{"compound": "AsBi2GaTe6(0001) slab", "space_group": "No. 146", "method": "r²SCAN+rVV10", "E_surf [J m⁻²]": 0.1}